When CuGaO2 (I-42d, no. 122) is calculated with DFT (PBEsol), the DOS near EF (about ±0.2 eV) is 0.531 states/eV per atom and the energy relative to the R-3m phase is 166.3 meV atom⁻¹.